## BaPt2S4 (P21/m, monoclinic), T/K = 600
DFT (r2SCAN) results
intragranular κ_lat along the a axis (grain size 100 nm): 1.2 W/m·K
b-axis κph within one 100 nm crystallite: 1.9 W/m·K
lattice contribution to the thermal conductivity along c within one grain of size 100 nm: 0.69 W/m·K

## MoO2Cl2·H2O (Pmn21, orthorhombic)
r2SCAN+rVV10 results
phonon free energy Fph(50 K): 119 meV atom⁻¹
phonon free energy Fph(100 K): 116 meV atom⁻¹
phonon free energy Fph(200 K): 104 meV atom⁻¹
phonon free energy Fph(298 K): 84 meV atom⁻¹
phonon free energy Fph(600 K): -10 meV atom⁻¹
phonon free energy Fph(1000 K): -185 meV atom⁻¹

## pyrochlore Y2Ti2O7 (Fd-3m)
DFT (r2SCAN) results
maximum phonon wavenumber: 813 cm⁻¹
mean vibrational frequency: 345 cm⁻¹
Debye characteristic temperature from the first moment of the phonon spectrum: 661 K
maximum phonon gap: 94 cm⁻¹
vibrational energy at 0 K: 64.1 meV atom⁻¹
isochoric specific heat capacity (298 K): 0.552 J/(g K)

## CdZn4Te5 (P3m1, trigonal)
r2SCAN and r2SCAN+rVV10 results
remark: signs depend on the cell's orientation
ionic contribution to the Pockels coefficient r33: -0.30 pm/V
ionic contribution to the Pockels coefficient r13: 0.29 pm/V
ionic contribution to the Pockels coefficient r51: 0.29 pm/V
ionic contribution to the Pockels coefficient r22: -0.07 pm/V

## β-Ba3Y(BO3)3
DFT (r2SCAN) results
remark: without LO-TO splitting
highest phonon wavenumber at q = 0 (without LO–TO splitting): 1283 cm⁻¹

## tetragonal CsPb2Cl5
r2SCAN and r2SCAN+rVV10 results
ε(0): 24.6

## CuAu-ordered copper aluminum disulfide
DFT (r2SCAN) results
average energy of the polar longitudinal-optic modes: 51 meV

## YAgS2 (P3m1)
DFT (r2SCAN) results
wavenumber of the highest-lying longitudinal polar phonon: 342 cm⁻¹

## NaAlP2S6 (Fdd2, orthorhombic)
DFT (r2SCAN) results
stiffness matrix element C44: 21.3 GPa
stiffness matrix element C55: 7.0 GPa
stiffness matrix element C66: 17.6 GPa

## AuCdSb (F-43m), holes
r2SCAN with spin–orbit coupling results
remark: The undoped crystal's own electrons and holes change the coefficient by 10 μV/K or more up to 10²¹ per cm³ at 300 K, up to 10²¹ at 600 K and up to 10²¹ at 900 K, and the second set's often at heavier doping and lower temperature too. Those values hang on the overlap, and on giving electrons and holes the same relaxation time. r2SCAN can close a real gap. HSE06 gives these bands no gap
absolute Seebeck coefficient S(T = 900 K) at doping level N = 1e+18 cm⁻³: 2 μV/K
absolute Seebeck coefficient S(T = 900 K) at doping level N = 1e+19 cm⁻³: 2 μV/K
absolute Seebeck coefficient S(T = 900 K) at doping level N = 1e+20 cm⁻³: 2 μV/K
absolute Seebeck coefficient S(T = 900 K) at doping level N = 1e+21 cm⁻³: 6 μV/K

## Ge2SeS (P21/m, monoclinic), selenium 3d5/2 core state
hybrid DFT (HSE06) results
binding energy with respect to the top of the valence band: 53.08 eV

## CsH3P2O6 (P-1, triclinic), T/K = 300
DFT (r2SCAN) results
median MFP of heat-carrying phonons: 3.8 nm
median velocity of the phonons responsible for heat conduction: 1.6 km/s
median phonon lifetime (heat-carrying modes): 2.8 ps

## PbPdO2 (Imma), electrons
HSE06 with spin–orbit coupling results
absolute Seebeck coefficient S(T = 300 K) at doping level N = 1e+18 cm⁻³: -534 μV/K
absolute Seebeck coefficient S(T = 300 K) at doping level N = 1e+19 cm⁻³: -341 μV/K
absolute Seebeck coefficient S(T = 300 K) at doping level N = 1e+20 cm⁻³: -170 μV/K
absolute Seebeck coefficient S(T = 300 K) at doping level N = 1e+21 cm⁻³: -50 μV/K

## CuPdF4 (P21/c, monoclinic)
DFT (r2SCAN) results
formation energy from the elements: -1.56 eV atom⁻¹

## Sr2IrPt3Al4 (P-4m2, tetragonal)
PBEsol with spin–orbit coupling results
median phonon energy weighted by contribution to the resistivity at 77 K: 9.5 meV

## Mn4P6N12S (I-43m, cubic)
DFT (r2SCAN) results
total magnetic moment per atom: 0.00 μB per atom